r2SCAN gives interstitial H near the interface of SiO2 on the polar faces of GaN (2.4 Å into the amorphous SiO2 from interface 2, the N face, (000-1), of GaN against SiO2, bonded to 1 O at charge +1, bonded to 1 Ga at charge -1) (remark: one site in one model; shallow levels aren't counted) a stable charge across the gap of GaN of 1 e. r2SCAN predicts that an N dangling bond (backed by three Ga) with added H near the interface of Al2SiO5 on GaN(0001) (1.2 Å into the GaN from interface 2, the N face, (000-1), of GaN against Al2SiO5) (remark: one site in one model; shallow levels aren't counted; a lower structure may be missing) has a stable charge across the gap of GaN of 0.00 e. r2SCAN gives interstitial H near the interface of Al2O3 on GaN(0001) (0.6 Å into the amorphous Al2O3 from interface 1, the Ga face, (0001), of GaN against Al2O3, bonded to 1 O at charge +1, bonded to 1 Al at charge -1) (remark: one site in one model; shallow levels aren't counted; its depth differs with its charge) a stable charge across the gap of GaN of 1 e.